{"formula": "lithium vanadium osmium oxide Li2VOsO6", "sg": "R3, rhombohedral", "xc": "PBE", "N(E) within ~0.2 eV of E_F [states/eV per atom]": 0.563}
{"formula": "rhombohedral Al4C3", "case": "+3% (0001) biaxial strain", "xc": "PBEsol", "calculated min. direct gap [eV]": 1.829}
{"formula": "ordered W0.5Mo0.5PI", "sg": "P-6m2, hexagonal", "xc": "rev-vdW-DF2", "ΔE_f [eV atom⁻¹]": 0.17}
{"formula": "trigonal Te", "case": "ε_[1-100] = -0.8%, uniaxial", "xc": "SevenNet-l3i5 (machine-learned potential)", "lowest Γ-point phonon frequency excluding acoustic modes (imaginary reported as negative) [cm⁻¹]": 56.41}
{"formula": "manganese telluride MnTe", "sg": "I-4m2, tetragonal", "case": "under 3 GPa pressure", "lab value": "MnTe (NiAs type, P63/mmc) at ambient pressure: ordered moment 5 μB (for Mn)", "xc": "r2SCAN", "largest local magnetic moment (spin contribution) [μB]": 4.202}
{"formula": "cadmium copper oxide CdCu3O4", "sg": "Pm, monoclinic", "case": "+3.6% (001) biaxial strain", "xc": "PBEsol", "remark": "doubtful", "E(ε) − E(0) [meV per atom]": 11.40}
{"formula": "lanthanum manganese cobalt silicide La2MnCoSi2", "sg": "P-4m2, tetragonal", "xc": "MACE-MPA-0 (machine-learned potential)", "volume per atom [Å³/atom]": 20.5}
{"formula": "GaB5N4P2", "sg": "Amm2, orthorhombic", "xc": "PBE+D3(BJ)", "longest P–X distance (X = first-shell neighbor) [angstrom]": 1.796}
{"formula": "cesium rubidium iodide Cs5RbI6", "sg": "P-3m1, trigonal", "xc": "PBEsol", "density [g/cm^3]": 3.841, "nearest-neighbor distance averaged over all atoms [angstrom]": 3.780, "lattice parameter along the a axis [angstrom]": 5.358, "length of lattice vector c [angstrom]": 26.28, "average distance from the I site to its 6 nearest neighbors [angstrom]": 3.791}
{"formula": "lead fluoride PbF2", "sg": "P41212, tetragonal", "lab value": "PbF2 (phase not stated): density 8.4 g/cm³", "xc": "PBEsol", "density [g/cm^3]": 7.671, "nearest-neighbor distance averaged over all atoms [angstrom]": 2.334, "lattice parameter along the a axis [angstrom]": 5.140, "average distance from the Pb site to its 4 nearest neighbors [angstrom]": 2.369}
{"formula": "TiPN3", "sg": "Amm2, orthorhombic", "xc": "PET-MAD-S 1.6 (machine-learned potential)", "VRH shear modulus G [GPa]": 77.85, "aggregate Young's modulus Y (VRH) [GPa]": 203.3, "polycrystalline Poisson's ratio ν (Hill average)": 0.306, "longitudinal wave velocity of the polycrystalline aggregate [km/s]": 9.453, "isotropic aggregate V_S [km/s]": 5.000, "elastic Debye temperature θ_D [K]": 709.7}
{"formula": "MgCdZnTe3", "sg": "P3m1", "xc": "PBE", "CBM effective mass [m₀]": 0.09}
{"formula": "HfTeF2", "sg": "P4/mmm, tetragonal", "case": "+2% (001) biaxial strain", "xc": "PBEsol", "E(ε) − E(0) [meV per atom]": 12.06, "average in-plane stress (tensile positive) [GPa]": 4.248}
{"formula": "SnSiCO6", "sg": "P2, monoclinic", "xc": "SevenNet-0+D3(BJ) (machine-learned potential)", "lowest Γ-point phonon frequency excluding acoustic modes (imaginary reported as negative) [cm⁻¹]": -158.3}
{"formula": "ordered Ba0.5Sr0.5HfO3", "sg": "Fm-3m, cubic", "xc": "r2SCAN", "volume per atom [Å³/atom]": 14.1}
{"formula": "hexagonal CrTe", "case": "+2% (0001) biaxial strain", "lab value": "unstrained CrTe (NiAs type, P63/mmc): ordered moment 2.45 μB (for Cr)", "xc": "PBE", "remark": "not the ground state", "N(E) within ~0.2 eV of E_F [states/eV per atom]": 1.220, "Fermi-surface average of v_F [10⁵ m/s]": 3.024, "largest local magnetic moment (spin contribution) [μB]": 3.392, "E(ε) − E(0) [meV per atom]": 2.805, "average in-plane stress (tensile positive) [GPa]": 1.152}
{"formula": "LiScTe4", "sg": "P21/c", "case": "+0.75% shear strain between [010] and [001]", "xc": "PBEsol", "nearest-neighbor distance averaged over all atoms [angstrom]": 2.818, "shortest bond length from Li to its first coordination sphere [angstrom]": 2.870, "longest Li–X distance (X = first-shell neighbor) [angstrom]": 2.947}
{"formula": "barium silver arsenide BaAg2As2", "sg": "I4/mmm, tetragonal", "case": "ε_[100] = +1.5%, uniaxial", "xc": "SCAN", "N(E) within ~0.2 eV of E_F [states/eV per atom]": 0.345}
{"formula": "Ga3Al3N5As", "sg": "Cm, monoclinic", "xc": "PBEsol", "volume per atom [Å³/atom]": 12.6}
{"formula": "SnGe2", "sg": "P6/mmm", "xc": "GFN1-xTB (tight binding)", "ΔE relative to P3m1 [meV per atom]": 69.09}
{"formula": "ordered GeTe0.5Se0.5", "case": "nanosheet, -1% uniaxial strain along the shortest lattice vector", "xc": "LDA", "ionization energy [eV]": 4.61}
{"formula": "tungsten carbide W6C5", "sg": "C2/m, monoclinic", "xc": "r2SCAN", "N(E) within ~0.4 eV of E_F [states/eV per atom]": 0.325}
{"formula": "SrSb2V2O9", "sg": "Aea2, orthorhombic", "xc": "PBE+U", "volume per atom [Å³/atom]": 14.9}
{"formula": "potassium niobium selenide KNbSe3", "sg": "R3m, rhombohedral", "xc": "GW (G0W0@LDA)", "calculated energy band gap [eV]": 0.76}
{"formula": "RuCoIrPdSi8", "sg": "Pmm2, orthorhombic", "xc": "PBEsol", "N(E) within ~0.4 eV of E_F [states/eV per atom]": 0.318}
{"formula": "Pt6ZnAl intermetallic", "sg": "P4/mmm, tetragonal", "xc": "PBE", "N(E) within ~0.2 eV of E_F [states/eV per atom]": 0.752}
{"formula": "PbMn5SeTe5", "sg": "P3m1", "xc": "RPBE", "remark": "doubtful", "N(E) within ~0.4 eV of E_F [states/eV per atom]": 0.276, "DOS spin polarization near E_F [%]": -26.45}
{"formula": "scandium aluminum nitride ScAl2N3", "sg": "Cm, monoclinic", "xc": "PBE", "density [g/cm^3]": 3.303, "nearest-neighbor distance averaged over all atoms [angstrom]": 1.932, "lattice parameter along the a axis [angstrom]": 11.63, "b [angstrom]": 3.257, "length of lattice vector c [angstrom]": 7.643, "∠(a, c) of the conventional cell [deg]": 101.9}
{"formula": "ordered W0.5Mo0.5N", "sg": "C2/m, monoclinic", "case": "ε_[010] = -1%, uniaxial", "xc": "PBE", "volume per atom [Å³/atom]": 10.1}
{"formula": "CdBiS2Cl", "case": "nanosheet", "xc": "PBEsol", "calculated energy band gap [eV]": 1.26}
{"formula": "HfZrNbN3", "sg": "P3m1", "xc": "PET-OMAD-S (machine-learned potential)", "bulk modulus [GPa]": 259}
{"formula": "titanium platinum nickel silicide TiPt2NiSi4", "sg": "Pm, monoclinic", "case": "+1.6% (010) biaxial strain", "xc": "PBEsol", "volume per atom [Å³/atom]": 14.6}